compound & case & theory & remark & Mo 3d5/2 core-level binding energy relative to EF (calibrated against one experimental peak) [eV] & Mo 3d5/2 core-level shift with respect to the substrate line [eV] \\
\hline
clean Mo(110) surface & surface Mo atom (bonded to 10 Mo, and to Cl of the adsorbate; level with the adsorbate-free surface's top heavy atom) beside intact adsorbed HfCl4, surface concentration Γ = 0.89 nm⁻² & PBEsol ΔSCF on r2SCAN+rVV10 geometries & its lab check passed, but had no case like this & 227.73 & -0.16 \\